Computed values

Within ωB97M-V without VV10//ωB97X-D3(BJ), gaseous TaF5(thf) (name: pentafluoro(tetrahydrofuran)tantalum) (remark: not checked against measurements) is found to have an average static electronic dipole polarizability of 13.4 Å³.
zb-AlN:Zn,Hf with Zn on 16.7% and Hf on 16.7% of cation sites (fully relaxed, single Al₃₂Zn₈Hf₈N₄₈ SQS) was studied in r²SCAN (remark: the same calculation in HSE06 missed its lab check), where its theoretical band gap (counting any defect levels) equals 2.38 eV.